When an O atom (bonded to 4 In; 3.98 Å from the defect) at an O vacancy holding one H (charge +1; as H on metal; the missing O was bonded to 3 In; nearest metals In at 2.0 Å, In at 2.0 Å, In at 2.2 Å, Zn at 3.3 Å and In at 3.6 Å) in amorphous In-Zn oxide (In:Zn = 5:1) is calculated with HSE06 on r²SCAN geometries (remark: such values missed their lab check; a learned potential made the glass), the oxygen-17 quadrupolar coupling C_Q is -3.20 MHz.

We ran r²SCAN on an O atom (bonded to 1 In and 3 Zn; 2.65 Å from the defect) at an O vacancy holding one H (charge +1; as H on metal; the missing O was bonded to 1 In and 3 Zn; nearest metals Zn at 1.7 Å, Zn at 2.0 Å, Zn at 2.3 Å, In at 2.8 Å and In at 3.1 Å) in amorphous In-Zn oxide (In:Zn = 1:2) (remark: such values missed their lab check; a learned potential made the glass; includes a lasting rearrangement of the glass) and found that its oxygen-17 quadrupolar coupling C_Q is 3.39 MHz and its asymmetry parameter η of the electric field gradient tensor is 0.59.